First-principles data

v2-sregTM predicts that pentacopper silicide (space group Amm2, #38) has a density of states within about 0.2 eV of the Fermi level of 0.265 states/eV per atom.